Simulation summary

According to r2SCAN, the (110) surface of MgAgBi (space group F-43m) (16.4 Å film) has a vacuum work function of 4.11 eV.